Calculated properties

monoclinic ZrO2, space group P21/c, doped with aluminum (6.25% of cation sites) and containing 1.56% compensating oxygen vacancies (clamped to the polar phase's (001) plane at +2% biaxial strain, in its own lowest orientation, one quasi-random Zr30Al2O63 cell) was studied in r2SCAN+rVV10, where its effective coordination number of Al equals 5.1, its mean bond length of Al equals 1.916 Å, its effective coordination number of Zr equals 6.5, its mean bond length of Zr equals 2.132 Å, its effective coordination number of O equals 3.3 and its mean bond length of O equals 2.118 Å.

Within r2SCAN+rVV10, gadolinium-doped wurtzite AlN (16.7% of cation sites) ((0001) film at -1% biaxial strain, one quasi-random Al40Gd8N48 cell) is found to have an effective coordination number of Al of 4.0, a mean bond length of Al of 1.900 Å, an effective coordination number of Gd of 4.0, a mean bond length of Gd of 2.227 Å, an effective coordination number of N of 3.6 and a mean bond length of N of 1.915 Å.

scandium-doped wurtzite AlN (25% of cation sites) ((0001) film at -3% biaxial strain, one quasi-random Al36Sc12N48 cell) was studied in r2SCAN+rVV10, where its effective coordination number of Al equals 4.0, its mean bond length of Al equals 1.878 Å, its effective coordination number of Sc equals 4.0, its mean bond length of Sc equals 2.045 Å, its effective coordination number of N equals 3.8 and its mean bond length of N equals 1.906 Å.

Within r2SCAN+rVV10, zinc blende AlN with Ca on 8.33% of the cation sites and Ti on 8.33% of the cation sites (stress-free, one quasi-random Al40Ca4Ti4N48 cell) is found to have an effective coordination number of Al of 4.0, a mean bond length of Al of 1.900 Å, an effective coordination number of Ti of 3.9, a mean bond length of Ti of 1.922 Å, an effective coordination number of Ca of 4.0 and a mean bond length of Ca of 2.240 Å.

Within r2SCAN+rVV10, Lu-substituted Al0.67Sc0.33N in the rocksalt structure (Lu cation-site fraction 8.33%) (stress-free, one quasi-random Al28Sc16Lu4N48 cell) is found to have an effective coordination number of Al of 5.8, a mean bond length of Al of 2.087 Å, an effective coordination number of Sc of 5.9, a mean bond length of Sc of 2.178 Å, an effective coordination number of Lu of 5.9 and a mean bond length of Lu of 2.226 Å.

Within r2SCAN+rVV10, Hf0.5Zr0.5O2 (polar orthorhombic Pca2₁) doped with Al on 6.25% of the cation sublattice and charge-balanced by vacancies on 1.56% of O sites ((111) film at -2% biaxial strain, one quasi-random Hf15Zr15Al2O63 cell) (remark: the polar phase is strongly distorted) is found to have an effective coordination number of Al of 4.3, a mean bond length of Al of 1.839 Å, an effective coordination number of Hf of 6.4, a mean bond length of Hf of 2.113 Å, an effective coordination number of Zr of 6.5 and a mean bond length of Zr of 2.130 Å.

wurtzite AlN doped with O (6.25% of anion sites), charge-compensated by cation vacancies (2.08% of cation sites) ((0001) film at +1% biaxial strain, Al47N45O3 cell) was studied in r2SCAN+rVV10, where its effective coordination number of Al equals 4.0, its mean bond length of Al equals 1.892 Å, its effective coordination number of N equals 4.0, its mean bond length of N equals 1.895 Å, its effective coordination number of O equals 3.0 and its mean bond length of O equals 1.824 Å.

Within r2SCAN+rVV10, Lu-doped layered hexagonal AlN (33.3% of cation sites, layers held flat) (clamped to the wurtzite phase's (0001) plane at -1% biaxial strain, one quasi-random Al32Lu16N48 cell) is found to have an effective coordination number of Al of 3.3, a mean bond length of Al of 1.830 Å, an effective coordination number of Lu of 4.2, a mean bond length of Lu of 2.119 Å, an effective coordination number of N of 3.0 and a mean bond length of N of 1.877 Å.

B-doped layered hexagonal AlN (4.17% of cation sites, layers held flat) (clamped to the wurtzite phase's (0001) plane at +1% biaxial strain, one quasi-random Al46B2N48 cell) was studied in r2SCAN+rVV10, where its effective coordination number of Al equals 3.7, its mean bond length of Al equals 1.842 Å, its effective coordination number of B equals 3.0, its mean bond length of B equals 1.512 Å, its effective coordination number of N equals 3.4 and its mean bond length of N equals 1.808 Å.

(Al, Nb):Hf0.5Zr0.5O2, antipolar orthorhombic Pbca, Al/(all cations) = 12.5%, Nb/(all cations) = 12.5% (stress-free, one quasi-random Hf12Zr12Al4Nb4O64 cell) was studied in r2SCAN+rVV10, where its effective coordination number of Al equals 5.2, its mean bond length of Al equals 1.942 Å, its effective coordination number of Hf equals 6.8, its mean bond length of Hf equals 2.128 Å, its effective coordination number of Zr equals 6.7 and its mean bond length of Zr equals 2.138 Å.

Within r2SCAN+rVV10, antipolar orthorhombic (Pbca) ZrO2 with Al on 12.5% of the cation sites and Ta on 12.5% of the cation sites (stress-free, one quasi-random Zr24Al4Ta4O64 cell) is found to have an effective coordination number of Al of 5.2, a mean bond length of Al of 1.947 Å, an effective coordination number of Zr of 6.8, a mean bond length of Zr of 2.141 Å, an effective coordination number of Ta of 6.7 and a mean bond length of Ta of 2.045 Å.

layered hexagonal Al0.75Sc0.25N, held flat, with Zr substituted on 18.8% of cation sites and 6.25% of cation sites left vacant for charge compensation (stress-free, one quasi-random Al24Sc12Zr9N48 cell) was studied in r2SCAN+rVV10, where its effective coordination number of Al equals 4.1, its mean bond length of Al equals 1.957 Å, its effective coordination number of Zr equals 4.7, its mean bond length of Zr equals 2.108 Å, its effective coordination number of Sc equals 4.7 and its mean bond length of Sc equals 2.118 Å.